Simulation summary

crystal; space group; system; method; remark; result
non-crystalline In2O3; -; "O atom (bonded to 3 In; to 4 In without the defect; 3.98 Å from the defect) at an O vacancy (charge +2; the missing O was bonded to 3 In; nearest metals In at 2.1 Å, In at 2.5 Å, In at 3.3 Å, In at 3.4 Å and In at 3.5 Å)"; LAK on r²SCAN geometries; "such values missed their lab check; a learned potential made the glass; includes a lasting rearrangement of the glass; the sign means little, as η is near 1"; quadrupole coupling C_Q of ¹⁷O -2.50 MHz
bare (100) face of TiN; -; "reaction WF6 → WF6* (between the inhibitors) at a full inhibitor layer of butanethiol (bound by BuSH → C4H9S* + ½ H2; 5.6 per nm²), less one molecule per cell,, lateral cell area 1.78 nm², under 10 Pa of gas"; transition-state theory on rev-vdW-DF2//r²SCAN+rVV10; "not checked against measurements; from a constrained structure, not a true saddle; the inhibitors move aside, over an unknown barrier; the product can fall back, so it assumes a further step that takes 1 s; the reference layer relaxed to a lower form; the top may be a constrained point on the way into the layer; with estimated vibrations"; "log10 of the net rate per site in s⁻¹, ignoring competing reactions (250 °C) -3.5; log10 of the net rate per site in s⁻¹, ignoring competing reactions (400 °C) -5.8; log10 of the net rate per site in s⁻¹, ignoring competing reactions (550 °C) -7.3"
reaction Rh(cod)(Cp)* → Rh(cyclo[CCHCHCHCH])(cod)* + H* on Rh(111) precovered with 5.1 H per nm²; -; 1.57 nm² cell, cod: 1,5-cyclooctadiene; harmonic transition-state theory on RPBE//rev-vdW-DF2; "the barrier may be too high, as the path starts above the reactants' lowest state; any barrier to entering the layer is left out; may be too fast, as any rise to the separated fragments isn't counted"; log10 of the reaction probability per collision from the gas (300 °C, if the layer doesn't block it) -11.6
clean NiSi(010) (Pnma setting, b the shortest axis); -; "Br atom (bonded to Si of the surface; one of 2 alike) of reacted Br2 (split into 2 × Br (on Si)), adsorbed at a surface density of 0.89 × 10¹⁴ per cm²"; RPBE ΔSCF on r²SCAN+rVV10 geometries; "not checked against measurements; the thin slab distorts; the surface is metastable, as it has a lower form; other products may be lower"; core-level Br 3d5/2 binding-energy shift (relative to Br bonded to Br in gaseous Br2, after adding the adsorbate-free surface's work function) -4.01 eV
c-Si; -; substitutional carbon impurity adjacent to a cobalt interstitial (C_Si–Co_i), charge 0, C2v symmetry, local vibrational mode: the 3rd highest of 3 found about its light atoms; HSE06 at r²SCAN's lattice; further local modes may be missing; harmonic wavenumber (64-site cell, one k-point) 618 cm-1
isolated slab with 2 metal-atom layers built from bulk P42/nmc ZrO2 in the (110) orientation; -; indices defined for lattice constants 3.6, 3.6, 5.2 Å, nothing adsorbed, not allowed to lower its symmetry; r²SCAN+rVV10; "this method missed its lab check; keeps its phase only while its symmetry is held"; change from the bulk in the spacing between cation layers 1 and 2 (counted from the surface, mean of both faces) 3.5 %
gas-phase protolysis SiH3N(CH3)2 + N2H4 → SiH2(N(CH3)2)(NHNH2) + H2; -; -; transition-state theory with Eckart tunneling on ωB97M-V//ωB97X-D3(BJ); this method missed its lab check on rates; "log10 of the rate constant in cm³ molecule⁻¹ s⁻¹ (100 °C, high-pressure limit) -33.0; log10 of the rate constant in cm³ molecule⁻¹ s⁻¹ (200 °C, high-pressure limit) -29.3; log10 of the rate constant in cm³ molecule⁻¹ s⁻¹ (300 °C, high-pressure limit) -26.8; log10 of the rate constant in cm³ molecule⁻¹ s⁻¹ (400 °C, high-pressure limit) -25.0"
free-standing HfO2 slab (parent phase: monoclinic P21/c, orientation: (011), cation layers: 5); -; zero adsorbate coverage; r²SCAN+rVV10; not checked against measurements; "polar displacement of the cations relative to the anions in the film's middle (in-plane magnitude) 0.027 Å; polar displacement of the cations relative to the anions in the film's middle (out-of-plane magnitude) 0.014 Å"
dissociative electron capture by WF2(OH) in the gas phase giving WF2 + OH⁻; -; -; ωB97M-V//ωB97X-D3(BJ); "not checked against measurements; a ground state's spin is unsure"; thermochemical threshold energy at 0 K 2.46 eV
amorphous In-Ga oxide (In:Ga = 1:2); -; "O atom (bonded to 1 In and 2 Ga; 3.05 Å from the defect) at an O vacancy (charge 0; the missing O was bonded to 4 Ga; nearest metals Ga at 1.8 Å, Ga at 2.1 Å, Ga at 2.3 Å, Ga at 2.3 Å and Ga at 3.2 Å)"; LAK on r²SCAN geometries; "such values missed their lab check; a learned potential made the glass"; quadrupole coupling C_Q of ¹⁷O 5.27 MHz
unsaturated bond on a Si atom bonded to three C atoms, close to the interface of Al2O3 on 4H-SiC(0001); -; 0.9 Å into the 4H-SiC from interface 1, the Si face, (0001), of 4H-SiC against Al2O3, total charge 0, reaction: Si• + H2 → Si-H + H; HISS; "one path at one site in one model; the end was held apart, and is no minimum; a doubtful saddle; no saddle lies above both ends; the same calculation in HSE06 missed its lab check"; reverse barrier 0.00 eV
dimerized (100) surface of Si0.5Ge0.5 with (2×1) periodicity and one hydrogen atom adsorbed on each dimer atom; -; "surface Si atom (bonded to Si and 2 Ge, and to O of the adsorbate; level with the adsorbate-free surface's top heavy atom) beside reacted MeCHO (turned into C2H5O (with H from the slab, on Si)), adsorbed at a surface density of 0.82 × 10¹⁴ per cm²"; r²SCAN ΔSCF on r²SCAN+rVV10 geometries; "one random arrangement of the alloy; other products may be lower"; "core-level Si 2p3/2 binding energy (from the vacuum level of the adsorbate-free surface, calibrated to one measured line) 104.71 eV; core-level Si 2p3/2 binding-energy shift (relative to the substrate's own line) 0.75 eV; initial-state part of the Si 2p3/2 shift (relative to the substrate's own line) 0.41 eV; final-state (screening) part of the Si 2p3/2 shift (relative to the substrate's own line) 0.34 eV"
IrO2; P42/mnm; Al migration by the interstitial mechanism; r²SCAN; -; "Bader charge of Al (in the lowest state) 2.55 e; magnetic moment of Al (in the lowest state) 0.0 μB; relaxation volume (in the lowest state) 13.3 Å³; shortest Al-O distance (in the lowest state) 1.78 Å"
V_O in a-In-Ga-Zn-O (In:Ga:Zn = 2:3:1); -; sample mean; HSE06 (relaxed in HSE06); "a learned potential made the glass; not checked against measurements; the RPA puts such levels lower in energy"; transition level below conduction band (+2/0, between each charge's most stable site) -0.11 eV
the gas-phase dissociative electron attachment e⁻ + TiFCl3 → TiFCl2⁻ + Cl; -; -; CCSD(T)//ωB97X-D3(BJ); "not checked against measurements; some of this molecule's thresholds have a large triples correction"; thermochemical threshold energy at 0 K 2.28 eV
Ru(CH2C(CH)CH2)(C6H6) on Ru(0001); -; -; rev-vdW-DF2; -; "net Bader charge on the adsorbate -0.29 e; work function change on adsorption (one adsorbate per 1.59 nm²) -1.11 eV; highest harmonic wavenumber of the adsorbate 3113 cm-1"
amorphous InGaZnO4 cooled from the melt at 270 K/ps; -; "Zn atom (bonded to 4 O; 2.71 Å from the defect) at interstitial H (charge -1; as a hydroxyl; nearest metals Ga at 2.5 Å, Zn at 2.6 Å, Zn at 2.7 Å, In at 2.7 Å and Zn at 2.8 Å)"; r²SCAN; "such values missed their lab check; a learned potential made the glass; it may ionize in a larger cell; metals trap two of the electrons, and in HSE06 such forms are almost never as stable as charge +1; includes a lasting rearrangement of the glass"; "quadrupole coupling C_Q of ⁶⁷Zn 19.6 MHz; field-gradient asymmetry η 0.33"
Sc(CH3CH(CH2)CH3)Br2 adsorbed on Al/Sc-terminated Al3Sc(111); -; -; optB88-vdW//rev-vdW-DF2; the same calculation in rev-vdW-DF2 missed its lab check; formation energy (against Sc(s), HBr(g), CH4(g) and H2(g)) -3.46 eV
Sb; Pm-3m; r2SCAN structure; PBEsol + Boltzmann transport with a constant relaxation time; "the same calculation in r2SCAN missed its lab check on Hall coefficients for a constant mean free path; without dispersion, so weakly bound layers or chains may lie too far apart; the lattice has imaginary phonons at 295 K in one or more functionals"; ordinary weak-field Hall coefficient at 295 K (negative if electron-like) 0.172 ×10⁻¹⁰ m³/C
MgAl2O4 spinel; Fd-3m; arsenic replacing aluminum (AsAl); HSE06; the host's gap may be too narrow; "transition level above valence band (+2/0) 3.68 eV; transition level below conduction band (+2/0) 3.51 eV; transition level above valence band (0/-2) 6.03 eV; transition level below conduction band (0/-2) 1.15 eV; transition level above valence band (-2/-4) 6.68 eV; transition level below conduction band (-2/-4) 0.50 eV"
a 3-atom Ta cluster on Mo(110); -; lowest flat-lying form; r²SCAN+rVV10; -; "shortest Ta-Ta distance within the cluster 2.73 Å; shortest distance to a surface Mo atom 2.50 Å; net Bader charge on the cluster 0.54 e; net Hirshfeld spin moment on the cluster 0.0 μB; adhesion energy against the free cluster frozen in this shape (positive if bound) 15.16 eV"
Si–O bond cleavage in SiF3-OSi(OH)3 (a cluster model of SiO2) by HF2⁻ in aqueous solution; -; 3 additional explicit H₂O, etchant at 1 mol L⁻¹, associative reaction path; ωB97M-V/SMD//B3LYP-D4; this method missed its lab check; "electronic energy of the reactant complex relative to the separated reactants -61.7 kJ/mol; electronic energy of the first transition state relative to the separated reactants (Si-F forms and H transfer) -63.0 kJ/mol; electronic energy of the first intermediate relative to the separated reactants (adduct) -107.7 kJ/mol; electronic energy of the second transition state relative to the separated reactants (Si-F forms and H transfer) -90.0 kJ/mol; electronic energy of the second intermediate relative to the separated reactants (adduct) -123.0 kJ/mol; electronic energy of the third transition state relative to the separated reactants (H transfer) -125.6 kJ/mol"
surface reaction CH2C(CH2)O_ads → CH2C(CH)O_ads + H_ads on single-crystal Pt(111); -; -; harmonic transition-state theory on rev-vdW-DF2; this method missed its lab check on barriers; "log10 of the forward rate constant in s⁻¹ (200 °C) 4.5; log10 of the forward rate constant in s⁻¹ (300 °C) 6.1; log10 of the forward rate constant in s⁻¹ (400 °C) 7.2; log10 of the backward rate constant in s⁻¹ (300 °C, per site at unit coverages) 7.0"
amorphous 2:1:1 indium-gallium-zinc oxide; -; metal atom (of those within 4 Å) whose 1s level changes most at interstitial H (charge +1); LAK ΔSCF on r²SCAN geometries; "not checked against measurements; a learned potential made the glass; some sites include a lasting rearrangement of the glass"; scatter (1σ) of the core-level In 3d binding-energy shift (over 17 sites where that is In) 0.32 eV